First-principles data

When the initial uptake of tetrakis(dimethylamido)hafnium after the inhibitor (dimethylamino)trimethylsilane (100 Pa; a full layer wherever it stays) on Si0.5Ge0.5(100)-(2×1), with one H on each dimer atom versus amorphous HfO2 with 6.7 OH per nm² (P_prec = 10 Pa) is calculated with transition-state theory on rev-vdW-DF2//r2SCAN+rVV10 (no better than guessing on published processes) (remark: this method missed its lab check on sticking probabilities; first steps on ideal surfaces, not a film's selectivity; one patch of a glass that a learned potential made; the limits are for a further step that takes 1 s or no time; this approach missed its lab check on selectivity; uptake on H-terminated SiGe may be too low; uptake on HfO2 is rough), the lower bound of the base-10 logarithm of the relative uptake rate on hydrogen-terminated SiGe versus HfO2 at 150 °C is 4.3, the lower bound of the base-10 logarithm of the relative uptake rate on hydrogen-terminated SiGe versus HfO2 at 250 °C is 4.4, the upper bound on the base-10 logarithm of the ratio of the uptake rate on hydrogen-passivated SiGe to that on HfO2 at 150 °C is 17.2 and the upper bound on the base-10 logarithm of the ratio of the uptake rate on hydrogen-passivated SiGe to that on HfO2 at 250 °C is 14.7.